Computed values

| Formula | Method | Remark | Result |
|---|---|---|---|
| gas-phase reaction CHCOH → CHCO + H | a collision-limit estimate on ωB97M(2)//PBE0-D3(BJ) with Lindemann falloff | not checked against measurements | log10 of an upper bound on the rate constant in s⁻¹ (300 °C, in 100 Pa of N2) -13.9 |
| reaction Ti(CH3CH(CH3)O)4(g) + 2 SiH4(g) → TiSi2(s) + 4 CH3C(CH3)O(g) + 6 H2(g) | rev-vdW-DF2 | this method missed its lab check, putting depositions too far uphill | electronic reaction energy 5.15 eV; reaction free energy with each gas at 1 bar (200 °C) -0.34 eV; reaction free energy with each gas at 1 bar (300 °C) -1.31 eV; reaction free energy with each gas at 1 bar (400 °C) -2.30 eV |